Calculated properties

Formula & Case & Theory & Remark & Result \\
\hline
diffusive transport of chlorine along the Σ3[1-10](112) symmetric tilt GB in rhodium (fcc) & - & RPBE & the same calculation in r2SCAN missed its lab check; may depend on the cell's width & Cl interstitial(cy) migration barrier along [11-1] 2.10 eV \\
chlorine interfacial diffusion at the coincidence-lattice interface of Cu(111) against Si3N4(0001) in its β phase & matched at 9:1 surface cells, rotated by 0°, Si3N4 strained by -0.3% and -0.3% & DFT-r2SCAN & this method missed its lab check; an idealized interface; may depend on the cell's width & Cl interstitial(cy) migration barrier along [-101] 1.35 eV; Cl interstitial(cy) migration barrier along [1-21] 1.35 eV \\